Computed values

Crystal & Space group & Case & Theory & Remark & Result \\
\hline
Fe4Co4Ni5 & I4/m & - & MEAM (force field) & - & compression modulus 192 GPa \\
AgSnF₆ & P-1 & neutral F self-interstitial, simulation box of 32 atoms & PBEsol & - & D(E) averaged from about 0.4 eV below to about 0.4 eV above E_F 0.380 states/eV per atom \\
V₂MoAu & P4/mmm & (110) surface, 4.4 Å thick layer & HISS & - & vacuum work function 4.41 eV \\
TaPt & P4/mmm & (101) surface, 9.2 Å film & HSE06 & - & vacuum work function 4.92 eV \\
LiRaFeF6 & P312 & neutral Cu interstitial, 27-atom cell & r²SCAN+rVV10 & - & total magnetic moment per cell 14 μ_B; max. atomic spin moment m_s 4.091 μ_B \\
HfRh₆Al₅ & C2/m & neutral Hf-on-Al antisite defect (site 2 of 3), supercell size: 36 atoms, reference: pure elements & optB86b-vdW & doubtful: it includes the strain energy of another functional's geometry & energy of formation 0.76 eV \\
In₂STe₂ & Imm2 & (100) surface, 8.7 Å thick layer & HSE06 & - & ionization energy 6.08 eV \\
La₂Y₂BiSb & Imma & - & PBEsol & - & average volume per atom 30.7 Å³ per atom \\